Computed values

## BaNiSi (Cmce)
r2SCAN results
Fermi-level density of states: 0.78 per eV per atom

## CeGaO3 (Pnma)
r2SCAN+U results
mean Bader charge on cerium atoms: 2.15 e
mean Bader charge on gallium atoms: 2.00 e
mean Bader charge on oxygen atoms: -1.38 e

## AgCuHgGeTe4 (I-4)
r2SCAN+rVV10 results
N(E_F) with SOC: 0.03 per eV per atom

## MgMn3Se4 (Pmn21)
r2SCAN results
Curie–Weiss temperature: -504 K

## CaMnF6 (R-3)
r2SCAN+U results
effective mass of electrons in the (001) plane: 8.7 m_0
m_e*[001]: 8.0 m_0

## WFeB2 (Amm2)
r2SCAN results
450 nm reflectance: 48 %
550 nm reflectance: 54 %
633 nm reflectance: 57 %
650 nm reflectance: 57 %

## Pd4B (I41/amd)
r2SCAN results
d_NN(Pd–B): 2.02 Å

## Ba2CaAs2 (P21/c)
r2SCAN+rVV10 results
density of states effective mass for electrons: 2.0 m_0
effective conduction band density of states (300 K): 7e+19 per cm³
energy difference between the first and second conduction bands: 0.08 eV
effective mass (holes): 3.2 m_0
m_dh*: 3.9 m_0
effective density of states in the valence band at 300 K: 2e+20 per cm³

## SnGeSe2 (Pmn21)
r2SCAN+rVV10 results
V_zz(Sn): -12.0 ×10²¹ V/m²
Sn quadrupolar asymmetry parameter η_Q: 0.35
V_zz(Ge): -7.49 ×10²¹ V/m²
Ge quadrupolar asymmetry parameter η_Q: 0.16
Ge quadrupolar coupling magnitude: 35.5 MHz
highest nuclear quadrupole resonance frequency of germanium: 5.90 MHz

## PdCr2Ta4Se12 (C2/m)
r2SCAN+rVV10 results
modulus of the Cr atomic spin moment with SO coupling: 2.71 Bohr magnetons
net μ_spin (SOC): 6.20 μB per formula unit

## ScCo2B4 (Immm)
r2SCAN results
⟨V_Bader⟩(Sc): 8.3 Å³
⟨V_Bader⟩(Co): 9.9 Å³
⟨V_Bader⟩(B): 8.1 Å³

## RbMgAsCl6 (P312)
r2SCAN+rVV10 results
m_h (∥ ab): 20 m_0
c-axis hole effective mass: 37 m_0

## NbNiIr2 (P4/mmm)
r2SCAN results
d_NN(Nb–Ir): 2.69 Å
d_NN(Ni–Ir): 2.69 Å

## AgInGeO4 (I-4)
r2SCAN results
density of states effective mass for electrons: 0.31 m_0
effective conduction band density of states (300 K): 4.2e+18 per cm³
effective mass (holes): 4.9 m_0
m_dh*: 14 m_0
effective density of states in the valence band at 300 K: 1.4e+21 per cm³
E(VB) − E(VB−1): 0.51 eV

## Mg2ZnF6 (Pnnm)
r2SCAN results
mean Bader charge on magnesium atoms: 1.80 e
mean Bader charge on zinc atoms: 1.51 e
mean Bader charge on fluorine atoms: -0.85 e

## strontium amide (Sr(NH2)2) (P21/c)
r2SCAN results
shear modulus G: 9.1 GPa
E-modulus: 24.6 GPa
Poisson's ratio σ: 0.34
ρ: 2.45 g cm⁻³
bulk modulus of elasticity: 25.5 GPa
universal anisotropy index A^U: 9.8
observed: Sr(NH2)2 (anatase type, I41/amd): density = 2.45 g/cm³ (pycnometry)

## ScNb3(PO4)6 (R3)
r2SCAN + SOC results
SOC-induced valence-band spin splitting: 0.00 meV
valence-band spin-splitting coefficient α: 0.06 eV Å
energy separation of the spin-split conduction bands: 27 meV

## Ni3Pt4Si (I4/mmm)
r2SCAN results
mean Bader charge on nickel atoms: 0.39 e
mean Bader charge on platinum atoms: -0.57 e
mean Bader charge on silicon atoms: 1.14 e

## La2Cu3ZnGe4 (P-4m2)
r2SCAN results
bare intraband plasma frequency ħω_p: 4.03 eV
lowest bare plasma energy over all polarisations: 3.26 eV
first (lowest) plasmon energy: 14.41 eV
fraction of incident sunlight absorbed by an opaque specimen: 43 %
luminous transmittance T_lum for a 10 nm thin film: 22 %
hyperbolic bandwidth: 0.00 eV

## YTaRh2 (P4/mmm)
r2SCAN results
elastic constant C11: 201 GPa
elastic constant C12: 131 GPa
elastic constant C13: 115 GPa
elastic constant C33: 238 GPa
elastic constant C44: 38.0 GPa
elastic constant C66: 49.7 GPa

## Ba2InPaO6 (Fm-3m)
HSE06 results
calculated E_gap: 5.23 eV

## Ba2SnOF6 (Cc)
r2SCAN results
elastic constant C44: 30.6 GPa
elastic constant C55: 31.7 GPa
elastic constant C66: 30.1 GPa
elastic constant C15: -16.0 GPa
elastic constant C25: 6.4 GPa
elastic constant C35: -17.1 GPa

## RbLiErCl5 (C2/c)
r2SCAN+rVV10 results
heat of formation: -2.47 eV per atom

## Ta3Mo2Mn (Cmmm)
r2SCAN results
ε″ (interband, 0.5 eV): 49
ε″ (interband, 0.75 eV): 38
ε″ (interband, 1 eV): 34
ε″ (interband, 1.25 eV): 26
ε″ (interband, 1.5 eV): 23
ε″ (interband, 2 eV): 22

## Sr2GdCu2GaO7 (Ima2)
r2SCAN results
shear modulus G: 63.2 GPa
E-modulus: 162 GPa
Poisson's ratio σ: 0.29
ρ: 6.28 g cm⁻³
bulk modulus of elasticity: 125 GPa
universal anisotropy index A^U: 0.18

## LaMg2Sn2 (I4/mmm)
r2SCAN results
volume-normalised absorption cross-section of a small spherical particle in water over 400–700 nm: 15 μm²/μm³
volume-normalised absorption cross-section of a small spherical particle in water over 700–1350 nm: 5.2 μm²/μm³

## GaPOSe3 (P1)
r2SCAN results
electron effective mass m*: 1.00 m_0

## Y2Ir (Pnma)
r2SCAN results
mean Bader charge on yttrium atoms: 1.46 e
mean Bader charge on iridium atoms: -2.93 e

## Pt15AgZn4 (P4/mmm)
r2SCAN results
ε″ (interband, 3 eV): 12
ε″ (interband, 5 eV): 4.7

## Ba4Ga2O (P21/m)
r2SCAN+rVV10 results
number of electrons in occupied 5p states per Ba atom: 5.9
Ba 5p-band center vs. E_F (occupied states): -14.07 eV
number of electrons in occupied 4s states per Ga atom: 1.5
Ga 4s-band center vs. E_F (occupied states): -5.56 eV
number of electrons in occupied 4p states per Ga atom: 2.9
Ga 4p-band center vs. E_F (occupied states): -0.97 eV

## BaAg2SiTe2Se2 (C2)
r2SCAN+rVV10 results
energy above the convex hull: 39 meV atom⁻¹
cohesive energy: 3.73 eV per atom
ρ: 5.80 g cm⁻³
SOC-corrected formation energy: -0.755 eV per atom

## Mg2CoNb2O8 (C2/c)
r2SCAN+U results
elastic constant C44: 78.0 GPa
elastic constant C55: 60.0 GPa
elastic constant C66: 56.4 GPa
elastic constant C15: -14.7 GPa
elastic constant C25: -6.1 GPa
elastic constant C35: -27.0 GPa